{"formula": "Cu2AgAu", "sg": "P4/mmm, tetragonal", "xc": "GGA-PBEsol", "DOS near E_F (about ±0.2 eV) [states/eV per atom]": 0.263}
{"formula": "AuGa3", "sg": "Amm2", "case": "+4.5% shear strain between [010] and [100]", "xc": "GGA-PBE", "DOS near E_F (about ±0.2 eV) [states/eV per atom]": 0.398, "mean Fermi speed [10⁵ m/s]": 10.01, "E_strained − E_unstrained [meV atom⁻¹]": 1.342, "stress in shear [GPa]": 0.676}
{"formula": "Cs", "sg": "Im-3m", "xc": "GGA-PBE", "DOS near E_F (about ±0.2 eV) [states/eV per atom]": 1.282, "mean Fermi speed [10⁵ m/s]": 5.437, "C11 [GPa]": 2.18, "C12 [GPa]": 1.89, "C44 [GPa]": 1.41, "Voigt–Reuss–Hill shear modulus [GPa]": 0.62, "measured": "C11 2.47 GPa (bcc, single crystal, 78 K), C12 2.16 GPa (bcc, C' extrapolated to 4.2 K from 63-78 K data), C44 1.48 GPa (bcc, single crystal, 78 K), shear modulus 0.65 GPa (bcc)"}
{"formula": "SnCu2P2Cl2", "sg": "Fmm2, orthorhombic", "case": "+1.2% [001] uniaxial strain", "xc": "PBE+D3(BJ)", "DOS near E_F (about ±0.2 eV) [states/eV per atom]": 0.331, "E_strained − E_unstrained [meV atom⁻¹]": 0.056, "axial stress under uniaxial loading (tensile positive) [GPa]": 0.169}
{"formula": "TaVCSi", "sg": "R3m, rhombohedral", "xc": "LAK", "DOS near E_F (about ±0.2 eV) [states/eV per atom]": 0.869, "mean Fermi speed [10⁵ m/s]": 3.602}
{"formula": "Li3Ge", "sg": "Fm-3m, cubic", "xc": "GGA-PBEsol", "DOS near E_F (about ±0.2 eV) [states/eV per atom]": 0.323, "mean Fermi speed [10⁵ m/s]": 7.674, "Voigt–Reuss–Hill shear modulus [GPa]": 25.43, "Young's modulus (Voigt–Reuss–Hill average) [GPa]": 61.31, "C11 [GPa]": 48.26, "C12 [GPa]": 27.91}
{"formula": "ZnRhY2", "sg": "P4/mmm, tetragonal", "case": "+3% equibiaxial strain in (001), other strain components zero", "xc": "GGA-PBEsol", "DOS near E_F (about ±0.2 eV) [states/eV per atom]": 0.763}
{"formula": "Nb2TaTiN4", "sg": "P4/mmm, tetragonal", "case": "under 4.5 GPa", "xc": "optB86b-vdW", "DOS near E_F (about ±0.2 eV) [states/eV per atom]": 0.468}
{"formula": "Zr2HfCN2", "sg": "P3m1, trigonal", "xc": "r²SCAN", "DOS near E_F (about ±0.2 eV) [states/eV per atom]": 0.278}
{"formula": "CoNiAl2", "sg": "P4/mmm", "case": "+4.5% shear strain between [100] and [001]", "xc": "GGA-PBE", "DOS near E_F (about ±0.2 eV) [states/eV per atom]": 0.460, "mean Fermi speed [10⁵ m/s]": 4.839, "spin polarization near the Fermi level [%]": 19.35, "maximum atom-resolved spin moment [μB]": 0.524, "E_strained − E_unstrained [meV atom⁻¹]": 9.495, "stress in shear [GPa]": 5.648}
{"formula": "stannite SnFeCu2S4", "case": "uniaxial [110] strain of +4.5%, laterally clamped", "xc": "LDA", "DOS near E_F (about ±0.2 eV) [states/eV per atom]": 0.445, "spin polarization near the Fermi level [%]": -37.77, "maximum atom-resolved spin moment [μB]": 2.914, "E_strained − E_unstrained [meV atom⁻¹]": 13.64, "axial stress under uniaxial loading (tensile positive) [GPa]": 5.032}
{"formula": "PbSiC2", "sg": "Pmm2", "case": "at 1.5 GPa", "xc": "rev-vdW-DF2", "DOS near E_F (about ±0.2 eV) [states/eV per atom]": 0.310, "mean Fermi speed [10⁵ m/s]": 8.039}
{"formula": "Co3Ir", "sg": "P-6m2, hexagonal", "xc": "WC", "DOS near E_F (about ±0.2 eV) [states/eV per atom]": 1.209, "mean Fermi speed [10⁵ m/s]": 2.788, "spin polarization near the Fermi level [%]": -13.09, "maximum atom-resolved spin moment [μB]": 1.758}
{"formula": "Ni6GeSi", "sg": "P4/mmm, tetragonal", "xc": "GGA-PBEsol", "remark": "doubtful", "DOS near E_F (about ±0.2 eV) [states/eV per atom]": 0.462}
{"formula": "Sc3HfN4", "sg": "Pm-3m, cubic", "case": "+3% [001] uniaxial strain", "xc": "GGA-PBE", "DOS near E_F (about ±0.2 eV) [states/eV per atom]": 0.150, "E_strained − E_unstrained [meV atom⁻¹]": 10.99, "axial stress under uniaxial loading (tensile positive) [GPa]": 9.788}
{"formula": "Sc2BGe2", "sg": "I4/mmm, tetragonal", "xc": "GGA-PBEsol", "DOS near E_F (about ±0.2 eV) [states/eV per atom]": 0.571}
{"formula": "Ni2CoMn", "sg": "Pmmm, orthorhombic", "case": "-0.75% [010] uniaxial strain", "xc": "GGA-PBE", "DOS near E_F (about ±0.2 eV) [states/eV per atom]": 0.914, "mean Fermi speed [10⁵ m/s]": 2.662, "spin polarization near the Fermi level [%]": -26.17, "maximum atom-resolved spin moment [μB]": 3.199, "E_strained − E_unstrained [meV atom⁻¹]": 0.279, "axial stress under uniaxial loading (tensile positive) [GPa]": -1.169}
{"formula": "SnCuNi2", "sg": "F-43m, cubic", "case": "under 2 GPa", "xc": "LDA", "DOS near E_F (about ±0.2 eV) [states/eV per atom]": 0.564, "mean Fermi speed [10⁵ m/s]": 6.092}
{"formula": "NiPt2Co", "sg": "P3m1, trigonal", "case": "(0001) biaxial strain, ε = +1.5%", "xc": "WC", "DOS near E_F (about ±0.2 eV) [states/eV per atom]": 1.163, "mean Fermi speed [10⁵ m/s]": 3.102, "spin polarization near the Fermi level [%]": -64.07, "maximum atom-resolved spin moment [μB]": 1.978}
{"formula": "CoTiSi", "sg": "P-62m, hexagonal", "case": "-4.5% equibiaxial strain in (0001), other strain components zero", "xc": "SCAN", "DOS near E_F (about ±0.2 eV) [states/eV per atom]": 0.501}
{"formula": "body-centered cubic Cu", "case": "under 9 GPa", "xc": "GGA-PBEsol", "DOS near E_F (about ±0.2 eV) [states/eV per atom]": 0.297, "mean Fermi speed [10⁵ m/s]": 10.97, "H − H_hcp [meV atom⁻¹]": 31.46}
{"formula": "PbBi", "sg": "P4/mmm", "case": "-3% biaxial strain in the (110) plane", "xc": "GGA-PBE", "DOS near E_F (about ±0.2 eV) [states/eV per atom]": 0.531, "mean Fermi speed [10⁵ m/s]": 10.47, "⟨σ_∥⟩ (tension positive) [GPa]": -0.563}
{"formula": "CuCoAl2", "sg": "P4/mmm, tetragonal", "case": "+1.6% [110] uniaxial strain", "xc": "GGA-PBEsol", "DOS near E_F (about ±0.2 eV) [states/eV per atom]": 0.515, "mean Fermi speed [10⁵ m/s]": 4.291, "E_strained − E_unstrained [meV atom⁻¹]": 1.843, "axial stress under uniaxial loading (tensile positive) [GPa]": 2.987}
{"formula": "HgSrBaAs2", "sg": "P3m1, trigonal", "xc": "WC", "remark": "doubtful", "DOS near E_F (about ±0.2 eV) [states/eV per atom]": 0.113}
{"formula": "AgIn", "sg": "C2/m", "case": "-1.5% biaxial strain in the (001) plane", "xc": "r2SCAN+SOC", "DOS near E_F (about ±0.2 eV) [states/eV per atom]": 0.285, "mean Fermi speed [10⁵ m/s]": 12.56, "⟨σ_∥⟩ (tension positive) [GPa]": -1.555}
{"formula": "Mo3NbC2N2", "sg": "P3m1, trigonal", "case": "+1.6% [11-20] uniaxial strain", "xc": "LDA", "DOS near E_F (about ±0.2 eV) [states/eV per atom]": 0.354}
{"formula": "Ge2Sn", "sg": "Imm2", "xc": "LDA", "remark": "doubtful", "DOS near E_F (about ±0.2 eV) [states/eV per atom]": 0.024}
{"formula": "SnGe5", "sg": "Imm2, orthorhombic", "case": "(100) biaxial strain, ε = +0.8%", "xc": "GGA-PBEsol", "DOS near E_F (about ±0.2 eV) [states/eV per atom]": 0.040, "E_strained − E_unstrained [meV atom⁻¹]": 1.232, "⟨σ_∥⟩ (tension positive) [GPa]": 1.045}
{"formula": "rock-salt NbC", "sg": "Fm-3m, cubic", "xc": "AM05", "DOS near E_F (about ±0.2 eV) [states/eV per atom]": 0.370, "mean Fermi speed [10⁵ m/s]": 8.043, "intraband plasma frequency ω_p (isotropic average) [eV]": 7.441, "bulk resistivity × MFP, directional mean [10⁻¹⁶ Ω m²]": 7.224}
{"formula": "Ga4NPAs2", "sg": "R3m, rhombohedral", "case": "cell parameters taken from Al4NPAs2", "xc": "vdW-DF-cx", "DOS near E_F (about ±0.2 eV) [states/eV per atom]": 0.070}
{"formula": "In2CTe", "sg": "R3m, rhombohedral", "case": "(0001) biaxial strain, ε = +1%", "xc": "PBEsol+D3(BJ)", "DOS near E_F (about ±0.2 eV) [states/eV per atom]": 0.016}
{"formula": "rock-salt ZnSe", "xc": "WC", "DOS near E_F (about ±0.2 eV) [states/eV per atom]": 0.280, "mean Fermi speed [10⁵ m/s]": 5.288}